Computed values

## Hf2In2N (space group R-3m)
r2SCAN results
compression modulus: 118 GPa

## AlRh2Ni2NaKSi3 (space group No. 129)
r²SCAN+rVV10 results
volume: 18.2 Å³/atom

## RhTeBr (space group Pmmn)
r²SCAN+rVV10 results
compression modulus: 39 GPa

## Tl4AlBr3Cl4 (space group P63)
r²SCAN+rVV10 results
compression modulus: 16 GPa